Calculated properties

Within r2SCAN-D4//ωB97X-D3(BJ), the gas-phase dissociative electron attachment e⁻ + SiH2(iBu) → SiH2 + iBu⁻ (remark: not checked against measurements) is found to have a thermochemical onset at 0 K of 2.86 eV.

layered hexagonal (held flat) AlN with Y on 33.3% of the cation sites (stress-free, one quasi-random Al32Y16N48 cell) was studied in r2SCAN+rVV10 (remark: not checked against measurements), where its energy relative to the wurtzite-type (B4) structure equals 207.8 meV per formula unit.

H2O adsorbed on a full inhibitor layer of acetylacetone (enol) (bound by Hacac → C5H7O2* + ½ H2; 2.7 per nm²) on bare copper(111) (A = 1.48 nm², P = 10 Pa) was studied in transition-state theory on r2SCAN+rVV10 (remark: this method missed its lab check on layers' densities and losses; includes a rearrangement of the surface), where its log10(θ) at adsorption-desorption equilibrium for the intact molecule, 250 °C, reactions ignored equals -5.8.

One impact of a neutral 25 eV Ar atom on bare Mo(110) slab (normal impact on a slab at 0 K, aimed 0.1 Å off center in the widest gap between top atoms, with top Mo atoms 1.56 and 1.72 Å off the incident axis, signed depth from the topmost host atom, negative outward) was studied in r2SCAN molecular dynamics (remark: one trajectory, not a mean), where its rise in potential energy 1.2 fs into the simulation equals -0.03 eV, its rise in potential energy 7.1 fs into the simulation equals 0.04 eV, its rise in potential energy 13 fs into the simulation equals 0.40 eV, its rise in potential energy 19 fs into the simulation equals 1.58 eV, its rise in potential energy 25.3 fs into the simulation equals 5.35 eV and its rise in potential energy 32.8 fs into the simulation equals 13.84 eV.

single Fe atom on a freestanding h-BN monolayer with a tetravacancy made by removing one boron atom and its three nearest neighbours was studied in r2SCAN+rVV10 (remark: not checked against measurements; the atom falls into the opening, which then holds it; leaving the opening costs more), where its Eb for penetration through the sheet, from the landing site equals 0.00 eV.

Within r2SCAN meta-GGA, the intrinsic stacking fault (ISF) on (111) in random fcc Ir0.5Pt0.5 (in the absence of segregation) (remark: rough) is found to have an expansion normal to the fault plane of 0.05 Å.

Within PBE0-D3(BJ)//ωB97X-D3(BJ), gaseous SbCl2 (name: antimony dichloride) (remark: not checked against measurements; a ground state's spin is unsure) is found to have an adiabatic electron affinity (AEA) of 1.79 eV and a negative-ion vertical detachment energy of 1.90 eV.

the reaction Pt(MeCp)(CH3)2* → Pt(CH3)2* + (MeCp)* on Si-terminated PtSi(011) (axes b < a < c) was studied in r2SCAN+rVV10//rev-vdW-DF2 (remark: this method puts whole depositions too far uphill; a pose with a barely broken bond is lower), where its energy change of the surface reaction, each species adsorbed on its own equals -0.74 eV.

the 3-cation-layer unsupported (100) slab of polar Pmn2_1 HfO2 (indices based on a 3.4 × 5.1 × 3.8 Å unit cell, bare surfaces) was studied in r2SCAN on r2SCAN+rVV10 geometries (remark: not checked against measurements), where its ΔE_bulk of the parent phase relative to the m-phase (P21/c) equals 125.0 meV per cation.

Within r2SCAN meta-GGA, Pca2₁ Hf0.5Zr0.5O2 with 6.25% Sr on cation sites, compensated by vacancies on 3.12% of O sites (Hf15Zr15Sr2O62 SQS (one configuration), (001) film, in-plane strain -2% biaxial, single domain, long axis labelled 1, polarization axis labelled 3 with its sense taken from the fluorite parent) (remark: not checked against measurements) is found to have a stiffness matrix element C44 of 89 GPa, a stiffness matrix element C55 of 83 GPa and a stiffness matrix element C66 of 116 GPa.

single Rh atom on suspended 1H-MoS2 monolayer with a nearest opposite-face pair of S vacancies at 2% biaxial tension was studied in r2SCAN+rVV10 (remark: not checked against measurements; leaving the opening costs more), where its Eb for penetration through the sheet, from the landing site equals 1.43 eV.

Within RPBE-D3//r2SCAN+rVV10, HO2 adsorbed on α-cristobalite SiO2(101) with 4.9 × 10¹⁴ single silanols per cm² (non-dissociative adsorption, θ = 0.61 nm⁻²) (remark: the same calculation in r2SCAN+rVV10 missed its lab check) is found to have an E_ads (negative for stable adsorption) of -0.59 eV.